Calculated properties

Zr<sub>2</sub>CrB<sub>2</sub> [P4/mbm], ISPIN = 1
functional: WC
density of states N(E) averaged over approximately E<sub>F</sub> ± 0.2 eV: 0.722 states/eV per atom

Zn<sub>4</sub>SnSiO<sub>8</sub> [F-43m]
functional: PBE
lowest zone-center optical phonon frequency (negative if imaginary): 69.06 cm⁻¹
linear birefringence (e-ray index minus o-ray index): 0.000

PtPdSi [F-43m], (001) plane strained biaxially by +1.5%
functional: BLYP
V/N: 17 A^3/atom

SnMgO<sub>2</sub>, ultrathin sheet, uniaxial strain of +1.5% parallel to the shortest primitive vector
functional: HSEsol
theoretical min. direct gap: 3.939 eV

In<sub>2</sub>GaAsSb<sub>2</sub> [Pm]
functional: r²SCAN
V/N: 31 A^3/atom

Co<sub>2</sub>Ni<sub>2</sub>GeSi<sub>3</sub> [Pm]
functional: SevenNet-0 (machine-learned potential)
formation energy per atom: -0.5 eV per atom

InAlPAs [Pmm2], +3% shear deformation between [100] and [001]
functional: PBEsol
remark: doubtful
ε<sub>∞</sub> (isotropic average): 10.70
zero-frequency electronic refractive index (directional average): 3.271

Y<sub>3</sub>InN<sub>4</sub> [C2/m], 46% unlike-species pairs, C2/m ordering
functional: HSE06
remark: doubtful: it includes the strain energy of another functional's geometry
relative energy taking the C2/m atomic ordering with 42% unlike-species pairs as zero: 5.896 meV/atom